First-principles data

non-crystalline In–Ga–Zn oxide with [In]:[Ga]:[Zn] = 5:1:6, Zn atom (bonded to 4 O at 1.90 to 2.04 Å) (the higher in coupling of 2 such), defect-free, quenched sample 4
functional: r2SCAN with semicore states
remark: such values missed their lab check; a learned potential made the glass
⁶⁷Zn NQCC (C_Q): 23.2 MHz